With DFT (PBEsol), we obtain for Ti diffusion along the Σ11 (113)[1-10] symmetric tilt grain boundary in bcc Mo (remark: the same calculation in r2SCAN missed its lab check) a ΔE_sub of Ti relative to the most stable Ti state there of 0.00 eV and a Ti interstitial(cy) energy relative to the Ti ground-state configuration there of 1.33 eV.
With DFT (PBEsol), we obtain for Ti diffusion along the Σ13 (31-40)[0001] symmetric tilt grain boundary in hcp Ru (remark: the same calculation in r2SCAN missed its lab check) a ΔE_sub of Ti relative to the most stable Ti state there of 0.00 eV, an energy of the Ti_Ru–v_Ru pair above the most favourable Ti configuration there of 1.60 eV and a Ti interstitial(cy) energy relative to the Ti ground-state configuration there of 2.33 eV.